Calculated properties

DFT-HSE06 predicts that La on Zr's site in ZrSiO4 (I41/amd) (charge 0, spin 1/2, about C1 symmetry, nucleus: Zr with 8 O at 2.05 to 2.31 Å, 2.11 Å from the atom with the most spin) (remark: the defect's images may have set the spin's place; the isotropic part is numerically unsure by about 3 MHz; the isotropic part lacks core polarization) has a ⁹¹Zr Fermi contact term A_iso of 11.3 MHz. PBEsol (partly with r2SCAN force constants) + T-matrix and Boltzmann transport gives substitutional silicon on the nitrogen site (Si_N) in AlN (charge state +1, 2 unpaired electrons, free-carrier scattering neglected, directionally averaged) (remark: the same calculation in r2SCAN missed its lab check on dopants that give free carriers; the defect's scattering is probably a little low; leaves out scattering by the defect's spin or reorientation; rough, as it's largely extrapolated to long waves; from a small supercell, whose images affect the defect strongly; sensitive to a small gap between the defect's levels) a kL (300 K, defect conc. 1e21 cm⁻³) of 16.5 W/m-K. PBEsol ΔSCF on r2SCAN+rVV10 geometries predicts that a C atom (bonded to H, 2 C and Ru, and to Cu of the surface; one of 2 alike) of intact adsorbed Ru(EtCp)2 on clean (111) surface of Cu2O (adsorbate coverage of 0.81 per nm²) (remark: its lab check passed, but had no case like this; another termination may be more stable; the surface is metastable, as it has a lower form) has a BE(C 1s) relative to E_vac of the surface prior to adsorption (single-line experimental calibration) of 290.24 eV. DFT-PBEsol gives Sn_6 on H-terminated Si(100)-(2×1), one H per dimer atom (most favorable adsorption geometry found, cluster unreacted with the surface) (remark: the same calculation in r2SCAN+rVV10 missed its lab check; the intact adatom is only metastable) an Eb = [n E_adatom/slab − E_cluster/slab − (n − 1) E_slab]/n of 1.35 eV. DFT-r2SCAN predicts that GaN (P63mc) with Ti on 2.78% of the Ga sites (1.2×10²¹ cm⁻³) (periodic array of neutral dopants, at the undoped r2SCAN lattice, site symmetry m, no spin-orbit coupling) (remark: the same calculation in HSE06 missed its lab check; another form is close in energy, and other methods may prefer it; dopant states pin the Fermi level, so the carrier count is an estimate) has a ΔEBM (pristine host, rigid-band model, equal electron density) of 0.595 eV, a Drude effective mass of the dopant-free host with as many conduction electrons, modelled with rigid bands of 0.280 m_e and an unscreened intraband plasma energy ħω_p of the dopant-free host with the Fermi level rigidly shifted to the same electron density of 0.981 eV. RPBE predicts that grain boundary diffusion of Ru along the Σ3(112)[1-10] symmetric tilt boundary of fcc Rh (remark: the same calculation in r2SCAN missed its lab check; not relaxed in its magnetic state) has a change in diffusion activation energy from bulk to boundary (direction of lowest activation energy) of -1.23 eV and an activation energy of the triple product sδD_gb minus that of bulk diffusion (easiest direction) of -1.25 eV. a mean-field microkinetic model on r2SCAN+rVV10//rev-vdW-DF2 (worse than guessing on published processes) predicts that thermal ALD of CuAl on Al/Cu-terminated η2-CuAl(001) (axes b < c < a) from Cu(dmap)2, then Al(CH3)2Cl, then H2 (doses: 10 Pa for 2 s then 100 Pa for 10 s then 100 Pa for 10 s, with 5 s purges, dmap: 1-dimethylamino-2-propoxide) (remark: this model missed its lab check; growth from the precursor alone may be false; the precursor already loosens a ligand as it lands; the model has no sink for the precursor's carbon, so any that stays limits growth; saturation is unsure, as dense layers rebuild the surface; self-limited growth, off the film's composition; not yet steady) has a net Al gain per ALD cycle at a substrate temperature of 100 °C of 0.00 atoms/nm² and a net Cu gain per ALD cycle at a substrate temperature of 100 °C of 1.8 atoms/nm². rev-vdW-DF2 gives the surface reaction HCOO_ads → CO2_ads + H_ads on single-crystal Pt(111) (remark: this method missed its lab check) an ETS − EIS, with the adsorbed reactant as initial state of 1.06 eV. PBEsol on rescaled r2SCAN geometries predicts that an added fluorine atom in amorphous Ti42C17N41 (single cell, lowest-energy site, Ti neighbors at 2.06, 2.10 and 2.20 Å, no ZPE) (remark: not checked against measurements; a site's energy may be too low, if the glass itself settled; a cell of the glass isn't fully settled; a most stable site has a host atom moved to another place, and a lower one may have been missed; a learned potential made the glass) has an E_sol (most stable site, per atom, vs. F2 gas) of -4.50 eV. ωB97X-D3(BJ) gives the gas-phase ligand exchange MoO2Cl2 + SiF4 → MoO2ClF + SiClF3 an entropy change from separated reactants to the transition state on the singlet potential energy surface at 298 K and 1 bar of -164.3 J/(mol K) and a change in zero-point energy on going from the free reactants to the singlet transition state of 2.0 kJ/mol. PBEsol on rescaled r2SCAN geometries gives (110) cleavage of OSr (Fm-3m, #225) (cleaved between atomic layers 1.82 Å apart, each surface terminated by both Sr and O) (remark: not checked against measurements) a relaxed cleavage energy (sum over both faces, 1×1 cell) of 2.51 J m⁻², a rigid decohesion energy (sum over both surfaces, no relaxation) of 2.89 J m⁻² and a critical stress σc for rigid cleavage, estimated at the r²SCAN peak-stress opening of 16.4 GPa. ωB97M-V/SMD//B3LYP-D4 gives the intermediate in the aqueous cleavage of the Si-O bond of Si(OSiH3)(CH3)2-OSiH3 (a cluster model of a low-k organosilicate) by water (helped by NH3) (3 further explicit waters, etchant at 1 mol/L, associative path; at this point: adduct) a Wiberg bond index of the Si–O bond to the leaving group of 0.44, an IAO-derived charge of the silicon center of 1.64 e and a leaving-oxygen IAO charge of -1.01 e. ωB97M-V//r2SCAN+rVV10 predicts that the reaction Ti(OiPr)4 → Ti(OiPr)3* + OiPr* (dissociative adsorption) on bare wurtzite ZnO(10-10) (1.34 nm² cell) (remark: r2SCAN+rVV10 missed its lab check on barriers; a lower path may exist; crowded by its periodic images) has a surface reaction barrier from the adsorbed reactant, E_act of 0.87 eV, a transition-state energy relative to the separated reactants of -2.97 eV and a barrier for the reverse reaction of 0.03 eV. G0W0@r2SCAN + r2SCAN+rVV10 relaxation energies predicts that interstitial oxygen (O_i) in 2H-MoTe2 (remark: a lower state may be missing; a charge may not be stable; not converged with the cell's size; not checked against measurements) has a (0/−1) thermodynamic transition level above the valence band edge of 1.13 eV. LAK on r2SCAN geometries predicts that an In atom (bonded to 5 O; 3.09 Å from the defect) at interstitial H (charge +1; as a hydroxyl; nearest metals Ga at 2.4 Å, In at 2.6 Å, Zn at 2.9 Å, In at 3.1 Å and In at 3.2 Å) in amorphous phase of In-Ga-Zn-O with 5:1:6 cation stoichiometry (remark: such values missed their lab check, which had only other elements; a learned potential made the glass) has a nuclear quadrupole interaction constant C_Q(¹¹⁵In) of 212 MHz. HSE06 at r2SCAN's lattice gives the hydrogen–vacancy complex (H_i–V_C) in 3C-CSi (F-43m, #216) (3C polytype, charge 0, C2v symmetry, local vibrational mode: the highest of 2, an asymmetric Si-H-Si stretch) (remark: rough, as the stretch pulls hard on its neighbours) a vibrational frequency in the harmonic approximation of 1192 cm^-1. r2SCAN with HSE06 band edges gives Co on Al's site in Al7BN8 (Cm) (an ordered alloy, on the 4b site with 4 N neighbours at a mean 1.90 Å, in the growth that favours it most, with chemical potentials relative to the elements of 0 eV for Co and -2.23 eV for Al) (remark: the host itself is unstable; the chemical potentials are unsure; the defect may not keep this charge in a larger cell; an unsure finite-size correction; not checked against measurements) a formation energy (charge +4, Fermi level at VBM) of -0.01 eV. one-shot HSE06 on r2SCAN+rVV10 orbitals and geometries gives a freestanding (010)-oriented HfO2 thin film 6 cation layers thick, cut from the ferroelectric orthorhombic Pca2_1 phase (polar axis c, 2×1 cell, bare, doped with 1 Ti for Hf per 53 Å² cell, dopants in the outermost cation layer at the face with the higher vacuum level before doping) (remark: not checked against measurements) a solution energy E_sol referenced to rutile-phase TiO2 and monoclinic HfO2 of -0.636 eV per Ti. DD-PBE0 on HSE06 geometries gives the nitrogen–gallium complex (N_O–Ga_Zr) in m-O2Zr (charge -1, spin 1/2, on the O site with 3 Zr at a mean 2.09 Å, about C1 symmetry, nucleus: Zr with 6 O at 2.04 to 2.27 Å and 1 N at 2.20 Å, 2.2 Å from the atom with the most spin) (remark: this charge is never the stable one; the isotropic part lacks core polarization) a ⁹¹Zr dipolar hyperfine term T (A∥ = a_iso + 2T) of -1.05 MHz. HSE06-D3(BJ)//r2SCAN+rVV10 with a ωB97M-V cluster correction predicts that the etch step (*O)3Si(OH) + HF(g) + NH3(g) → (*O)2SiF(OH) + *OH + NH3(g) (HF breaking the Si-O back bond, with NH3 as the proton's relay) on amorphous SiO2 with 2.1 OSiMe3 and 2.1 OH per nm² (at the Si that starts bonded to O at 1.60, O at 1.61, O at 1.62 and O at 1.65 Å, whose 1.61 Å bond breaks, 1.45 nm² cell) (remark: r2SCAN+rVV10 missed its lab check on barriers; a lower path may exist; one patch of a glass that a learned potential made; one site of one small amorphous model) has a transition-state energy relative to the separated reactants of 0.25 eV and a ΔE‡_rev (from an intermediate) of 0.18 eV. LAK on r2SCAN geometries predicts that an O atom (bonded to 2 In and 2 Ga; to 3 In and 2 Ga without the defect; 3.27 Å from the defect) at an O vacancy holding two H (charge +2; as one H on metal and a hydroxyl; the missing O was bonded to 2 In and 2 Ga; nearest metals Ga at 1.8 Å, Ga at 1.9 Å, In at 2.7 Å, In at 3.2 Å and Ga at 3.5 Å) in amorphous In-Ga mixed oxide with a molar In-to-Ga ratio of 2:1 (remark: such values missed their lab check; a learned potential made the glass; includes a lasting rearrangement of the glass) has an oxygen-17 quadrupolar coupling C_Q of 2.94 MHz. ωB97X-D3(BJ) gives the first-order saddle point along the gas-phase silylation pathway from WOF4 + Si2Cl6 to WO(SiCl3)F3 + SiCl3F (S = 0 pathway) a W-F distance (breaking bond) of 2.19 Å, a MBO(W–F) for the breaking bond of 0.29, a breaking Si–Si bond length of 2.67 Å, a Mayer bond order of the breaking Si-Si bond of 0.54, a length of the forming W–Si bond of 3.08 Å and a Mayer bond order of the incipient W···Si bond of 0.23. optB88-vdW on rev-vdW-DF2 geometries predicts that an ordered monolayer of the carboxylic acid C7HF5O2 (R-COOH → RCOO* + ½ H2, R = pentafluorophenyl) on (111) face of bare silver (2.78 molecules/nm², 1 per cell) (remark: not checked against measurements) has a grafting energy per molecule from the vapour onto the ungrafted surface (favourable when negative) of -0.89 eV. ωB97M-V with measured sublimation enthalpies and rev-vdW-DF2's formation energy of the solid predicts that the reaction Mo(C6H6)2(g) + 2 SiH2I2(g) → MoSi2(s) + 6 C2H2(g) + 2 H2(g) + 4 I(g) (remark: this method missed its lab check) has a reaction enthalpy at 298 K of 15.87 eV. DFT-HSE06 predicts that B occupying a lattice site of Si with additional H near the interface between a film of HfO2 and its Si(001) substrate (in the silicon, 3.1 Å away from interface 1 with HfO2, top (001) face) (remark: one site in one model; the passivant doesn't stay bonded at the defect; its depth differs with its charge; not checked against measurements) has a binding energy of H relative to a free H atom (positive if bound), charge state 0 before and after binding of 2.60 eV, a H binding energy with respect to the isolated atom, Fermi energy at the valence-band edge of Si (positive if binding is favourable) of 2.60 eV, a dissociation energy to release a free H atom with the Fermi level at midgap of Si (positive if bound) of 2.16 eV and a binding energy Eb with respect to a free H atom (EF at the Si CBM, Eb > 0 if bound) of 1.60 eV. rev-vdW-DF2 predicts that the reaction CN* → C* + N* on Si-terminated HfSi(210) (axes b < c < a) (remark: this method missed its lab check; the surface itself rearranges) has an ETS − EIS, with the adsorbed reactant as initial state of 0.79 eV. RPBE on rescaled r2SCAN geometries gives an added boron atom in amorphous Ta4N5 (in one cell, at the most stable site, with nearby atoms N 1.46, Ta 2.15, Ta 2.22, Ta 2.29, Ta 2.30 Å away, without zero-point energy) (remark: not checked against measurements; a learned potential made the glass) a heat of solution per atom at the most favorable site, relative to α-rhombohedral B of -0.57 eV. r2SCAN+rVV10 gives the reaction Si-H + HBr → Si-Br + H2 of one molecule with one Si-H bond in amorphous SiCN:H dielectric whose H atomic fraction is 21% (represented by Si46N32C26H28) (at one 1.5 Å bond picked as typical, with the attacked Si bonded to H at 1.50, C at 1.78, C at 1.82 and C at 1.97 Å, and the leaving H to 1 Si, at the transition state) (remark: the glass is a bond-switching model; other bonds change too) a Bader effective charge of the Si being attacked of 2.62 e, a Bader charge on the leaving H atom of -0.08 e, a net atomic charge of the molecule's Br from Bader analysis of -0.66 e and a q_Bader(transferred H) of 0.03 e. r2SCAN molecular dynamics predicts that the recoil ejection of H from the surface of (0001) surface of β-Si3N4 bearing 6.0 OH and 6.0 NH per nm² (H atom 0.69 Å below the topmost atom, with 1 H-N bond to the surface, 5.403 eV recoil along the outward surface normal, 1.50 nm² cell, 0 K, single trajectory) has a height of the H atom above its initial position at 38.53 fs of 3.54 Å. r2SCAN+rVV10//rev-vdW-DF2 gives the CHOH adsorbate on Ir(111) precovered with ethylcyclopentadienyl at an areal density of 1.2 nm⁻² (surface cell area 1.61 nm²) (remark: the same calculation in rev-vdW-DF2 missed its lab check on clean surfaces) a reaction energy to form it from the gases CH4, H2O and H2 of 1.11 eV. CCSD(T) with measured sublimation enthalpies and rev-vdW-DF2's formation energy of the solid predicts that the reaction Cu(P(CH3)3)(acac)(g) + 9/2 [AlH(CH3)2]2(g) → CuAl2(s) + AlH2(acac)(g) + 6 Al(CH3)3(g) + P(CH3)3(g) + 7/2 H2(g) (acac: acetylacetonate) has a reaction enthalpy at 298 K of 1.12 eV. ωB97M-V/SMD//B3LYP-D4 gives the oxidation of the Ge–Si bond in the SiGe cluster model Ge(SiH3)(OH)F-SiH3 by HO2⁻ in water (explicit solvation by 3 extra waters, 1 molar etchant, oxidation in more than one elementary step) (remark: this method missed its lab check; ωB97M-V's barriers for Ge and SiGe are far above those from measured etch rates) a gas-phase electronic term ΔE‡_gas of the Gibbs energy of activation at 25 °C of 66.6 kJ/mol, a continuum solvation correction ΔΔG_solv to the free-energy barrier at 25 °C of -7.0 kJ/mol, a contribution of the zero-point energy change to the free energy of activation at 25 °C of -6.0 kJ/mol, a thermal enthalpy correction to ΔG‡ (excluding ZPE) at 25 °C of 0.1 kJ/mol and an activation entropy term −TΔS‡ at 25 °C of 0.6 kJ/mol.